First-principles data

When orthorhombic Y6ZnIn5 (Cmmm, #65) is calculated with r²SCAN, the hyperbolic spectral bandwidth Δ(ħω) is 0.00 eV and the average interband ε₂ between 800 and 2500 nm is 27.
When Ca2AgAu2 (Immm) is calculated with r²SCAN, the hyperbolic spectral bandwidth Δ(ħω) is 0.00 eV and the average interband ε₂ between 800 and 2500 nm is 26.